r2SCAN+U run on Zn11Mn6Fe6O32 (space group C2/m) finished: volume = 11 Å³/atom